Calculated properties

| crystal | functional | remark | result |
|---|---|---|---|
| ZrRu2–Si (110) interface | DFT-r2SCAN | - | interfacial energy per unit area (γ_int) -0.03 J/m2 |
| NiSi–Si (110) interface, with interfacial S | r²SCAN with HSE06 band edges | this method failed its lab check | Schottky barrier height for electrons 0.33 eV; Schottky barrier height for holes 0.79 eV |
| YGa2 on GaAs(110) | r²SCAN with HSE06 band edges | this method failed its lab check | Schottky barrier height for electrons 0.48 eV; Schottky barrier height for holes 0.74 eV |
| tetragonal Pb2ZrTiO6 (110) [perovskite (100)] with a cubic InP (100) overlayer | r²SCAN+rVV10 | - | interfacial work of separation 1.14 J/m2; smallest cross-interface atomic separation 2.13 Å; dipole-induced potential shift at the interface 0.50 eV |
| K (110) bonded to WSi2 (001) | r²SCAN+rVV10 | - | interfacial work of separation 1.08 J/m2; work of adhesion W_ad (at most 2γ_metal) 0.26 J/m2; contact angle 0 deg; film–substrate separation 2.53 Å |
| TaPd3–4H-SiC (0001) interface | DFT-r2SCAN | - | interfacial energy per unit area (γ_int) 1.19 J/m2 |
| crystalline AlRu gate electrode on amorphous HfO2, interfacial oxygen 2 nm⁻² | DFT-r2SCAN | a learned potential made the glass | Φ_m,vac (separated metal slab) 4.814 eV; work of separation with slabs frozen at the interface geometry 2.578 J/m2 |
| LaGa2–BP (001) interface | r²SCAN with HSE06 band edges | this method failed its lab check | Schottky barrier height for electrons 0.82 eV; Schottky barrier height for holes 1.13 eV |
| orthorhombic GeS (001) with a cubic YIr2 (110) overlayer | r²SCAN+rVV10 | this method failed a lab check: work of separation | interfacial work of separation 2.50 J/m2 |
| hexagonal Nb2GaC (0001) with a cubic LuMg (100) overlayer | r²SCAN+rVV10 | - | interfacial work of separation 3.21 J/m2; smallest cross-interface atomic separation 2.82 Å; work function difference (LuMg minus Nb2GaC) -1.13 eV |
| I41/amd CaCrO4(100) on I-42d CuGaS2(101) | r²SCAN+rVV10 with HSE06 band edges | - | VBM of CaCrO4 relative to CuGaS2 -2.79 eV; CBM of CaCrO4 relative to CuGaS2 -1.42 eV |
| Fm-3m RbCl(100) on I41/amd HfSiO4(110) | r²SCAN+rVV10 | - | interfacial work of separation 0.31 J/m2; smallest cross-interface atomic separation 2.64 Å; dipole-induced potential shift at the interface -1.72 eV |